crystal, functional, remark, log10 of the forward rate coefficient in s⁻¹ at 200 °C, log10 of the forward rate coefficient in s⁻¹ at 300 °C, log10 of the forward rate coefficient in s⁻¹ at 400 °C, log10 of the reverse reaction rate per site in s⁻¹ at unit coverages and 300 °C
"O-transfer step from adsorbed MoO2Cl to the Mo(110) surface, MoO2Cl* → MoOCl* + O*", harmonic transition-state theory on RPBE//rev-vdW-DF2, -, 9.6, 10.2, 10.6, 4.2
"H-transfer step from adsorbed CH2CHCHCH2O to the Ru(10-15) surface, CH2CHCHCH2O* → CH2CHCCH2O* + H*", harmonic transition-state theory on rev-vdW-DF2, this method missed its lab check on barriers, 7.9, 8.7, 9.3, 7.6